First-principles data

* SiO2(101) (α-cristobalite, 4.9 single silanols/nm²), band of the bend of OH bonded to Si (mixed with the motion of the slab's own bonds; Si-O stretch of OH bonded to Si; the higher in wavenumber of 2 such; 3 modes per cell) at the reacting site before the step O-H* + Mo(NtBu)2(NMe2)2 → O-Mo(NtBu)2(NMe2)* + HNMe2, 1.6 nm² cell: rev-vdW-DF2 (remark: not checked against measurements) absolute IR intensity A per cell (E-field perpendicular to the surface) 27 km/mol
* bare Si(001)-2×1, band of the rock of SbH2 bonded to Si (one mode per cell) at the reacting site after the step SbH3(g) → SbH2* + H* (at the two atoms of one dimer (bare Si and bare Si)), 2.4 nm² cell: rev-vdW-DF2 (remark: not checked against measurements; the product may have lower forms) absolute IR intensity A per cell (E-field perpendicular to the surface) 4.5 km/mol
* (0001)-oriented α-Al2O3 with a bare surface, band of the torsion of CH3 bonded to Si (2 modes per cell) at the reacting site after the step SiMe3(NMe2) → SiMe3* + NMe2*, 1.4 nm² cell: r2SCAN+rVV10 (remark: not checked against measurements; the product may have lower forms) absolute IR intensity A per cell (E-field perpendicular to the surface) 0.3 km/mol
* fluorinated rutile TiO2(110), with 5.2 terminal F and 5.2 bridging F per nm², band of the Ti-F stretch of F bonded to Ti (mixed with the motion of the slab's own bonds; one mode per cell), 1.1 nm² cell: r2SCAN+rVV10 (remark: not checked against measurements; one of several forms of this termination) absolute IR intensity A per cell (E-field perpendicular to the surface) 390 km/mol